Calculated properties

Calculations on cubic niobium copper nitride Nb3CuN (Pm-3m, No. 221) with DFT (PBEsol) yield a lowest optical phonon at the zone centre (negative if imaginary) of 132.4 cm⁻¹.
With r2SCAN meta-GGA, we obtain for LaNiO4 (P-1) (+2% uniaxial strain along [001]) (remark: doubtful: this method may have relaxed the cell to another structure than the given one) a lowest optical phonon at the zone centre (negative if imaginary) of 86.76 cm⁻¹.
With r2SCAN meta-GGA, we obtain for Cd2Zn5S4Se3 (R3m) a lowest optical phonon at the zone centre (negative if imaginary) of 25.69 cm⁻¹, a mean lattice thermal conductivity at 300 K of 5.374 W/(m K), a lattice thermal conductivity across the c axis at 300 K of 6.082 W/(m K), a lattice thermal conductivity along the c axis at 300 K of 3.957 W/(m K) and a mean lattice thermal conductivity at 300 K with a single isotope of each element of 5.541 W/(m K).
With r2SCAN+D3(BJ), we obtain for trigonal zirconium titanium tin sulfide ZrTiSnS6 (P3m1, No. 156) (-2% uniaxial strain along [11-20]) a lowest optical phonon at the zone centre (negative if imaginary) of 23.76 cm⁻¹.
Calculations on alpha-Sn (Fd-3m) (+6.75% shear strain between [110] and [001]) with DFT (PBEsol) yield a lowest optical phonon at the zone centre (negative if imaginary) of 180.7 cm⁻¹.
Calculations on MoPt2-type VPt2 (Immm) (-1% biaxial strain in the (001) plane) with MEAM (force field) yield a lowest optical phonon at the zone centre (negative if imaginary) of 110.9 cm⁻¹.
Calculations on tetragonal silver gallium tin oxide AgGaSnO4 (I-4, No. 82) with r2SCAN+D3(BJ) yield a lowest optical phonon at the zone centre (negative if imaginary) of 53.85 cm⁻¹.
Calculations on tetragonal Sr2CaLaIr intermetallic (P4/mmm, No. 123) with BLYP yield a lowest optical phonon at the zone centre (negative if imaginary) of 50.63 cm⁻¹.
With HISS, we obtain for tetragonal yttrium bismuth oxide Y2BiO2 (I4/mmm, No. 139) (+4.5% uniaxial strain along [100], other dimensions held) a lowest optical phonon at the zone centre (negative if imaginary) of 47.72 cm⁻¹.
With HSE06 hybrid DFT, we obtain for trigonal Si3C (P-3m1, No. 164) (+2% uniaxial strain along [11-20]) a lowest optical phonon at the zone centre (negative if imaginary) of 82.59 cm⁻¹.
With DFT (PBEsol), we obtain for orthorhombic scandium sesquiselenide (Sc2Se3) (Pnma, No. 62) (+4.5% biaxial strain in the (001) plane) a lowest optical phonon at the zone centre (negative if imaginary) of 57.70 cm⁻¹.
With r2SCAN meta-GGA, we obtain for Pt3S8 (R-3) a lowest optical phonon at the zone centre (negative if imaginary) of 74.06 cm⁻¹.